Formula & Case & Method & Remark & Segregation energy relative to an interstitial site in bulk Cu (negative = favorable segregation) [eV] \\
\hline
B at the Cu(111)/TiN(111) coincidence interface with Ti-terminated TiN & substituting on the most open Cu site, one solute atom per 0.66 nm², matched at 4:3 surface cells, rotated by 30°, TiN strained by -2.4% and -2.4% & r²SCAN & not checked against measurements; an idealized interface, with no sites tried inside the TiN & -0.76 \\